DFT results

crystal  space group  system  functional  remark  total magnetic moment per atom [Bohr magnetons per atom]
FeF2  C2/m  (110) surface, 3.7 Å film  r²SCAN  not the ground state  1.33
Ir2MnTe6  C2/m  (010) surface, 4.0 Å film  GGA-PBEsol  -  0.35
CrPd2Au6  C2/m  (100) surface, 11.5 Å film  r²SCAN  not the ground state  0.48
CuCd2P2O8(001) slab  P-1  13.0-Å-thick slab  HISS  -  0.08